Crystal & Symmetry & Theory & Remark & Average volume per atom [Å^3/atom] \\
\hline
CsFe$_2$Se$_3$ & Cmcm, no. 63 & DFT-PBE & not the ground state & 28.8 \\